Calculated properties

removal of one fluorine atom from an isolated InFBr molecule to leave InBr / B2GP-PLYP-D3(BJ)//ωB97X-D3(BJ) (remark: not checked against measurements) / bond dissociation energy D_0 2.66 eV
step in which adsorbed NH2 and adsorbed O react to give adsorbed NH and adsorbed OH on Co(0001) / harmonic transition-state theory on RPBE//rev-vdW-DF2 / 200 °C forward rate constant per site at unit coverages, log10(k/s⁻¹) 4.7 / 300 °C forward rate constant per site at unit coverages, log10(k/s⁻¹) 6.1 / 400 °C forward rate constant per site at unit coverages, log10(k/s⁻¹) 7.1 / log10 of the reverse rate constant in s⁻¹ at 300 °C, per site at unit coverages 5.6
the gas-phase dissociation HfCl(NH2)2 → HfCl(NH2) + NH2 / PBE0-D3(BJ)//ωB97X-D3(BJ) (remark: not checked against measurements; the spin-orbit correction may lower a closed shell slightly too much) / bond dissociation energy D_0 4.48 eV
SiMe3F adsorbed on bare CoSi2(111), ending in a Si-Co-Si trilayer, associative (non-dissociative) adsorption at 0.91 nm⁻² / r2SCAN+rVV10 / minimum non-bonding separation of adsorbate F from surface Si 3.35 Å
single N atom inserted into amorphous Ta2N, in one cell, at the highest saddle of the easiest endless path, with nearby atoms Ta 1.98, Ta 2.01, Ta 2.01, Ta 2.02 Å away / DFT-r2SCAN (remark: a learned potential made the glass) / N net atomic charge (Bader partitioning) -1.61 e / approximate partial volume of N 10.1 Å³ / max. host atom displacement (Ta moves most) 0.26 Å
bare (0001)-oriented ruthenium surface, C atom (in C6H5CoO; bonded to O and Co, and to 3 Ru of the surface) of reacted CoCp(CO)2 (split into C6H5CoO (on Ru) and CO (on Ru)), surface coverage 0.99 nm⁻² / r2SCAN+rVV10 (remark: other products may be lower) / d(C–O) 1.24 Å / d(C–Co) 1.79 Å / smallest r(C–Ru) to a substrate atom 2.14 Å / length of the longest bond from carbon to surface ruthenium 2.29 Å / height relative to the topmost heavy atom of the surface before adsorption 1.6 Å
gas-phase reaction AlBr2Cl → AlBrCl + Br / a collision-limit estimate on ωB97M(2)//PBE0-D3(BJ) with Lindemann falloff (remark: not checked against measurements) / log10 of the upper limit to the rate constant in s⁻¹ at 300 °C in 100 Pa of N2 -23.6
HF2⁻-mediated Ge–Si bond scission in the SiGe model cluster GeH(OH)2-SiH3 in water, adduct-free direct pathway, 1 M etchant, 3 added explicit waters / LC-ωPBE-D3(BJ)/SMD//B3LYP-D4 (remark: this method missed its lab check; ωB97M-V's barriers for Ge and SiGe are far above those from measured etch rates) / maximum Gibbs energy rise from the reactants or any minimum to a later transition state at 25 °C 162.6 kJ mol⁻¹ / log10 k (Eyring, per bond, k in s⁻¹, 25 °C, 1 M etchant) -15.7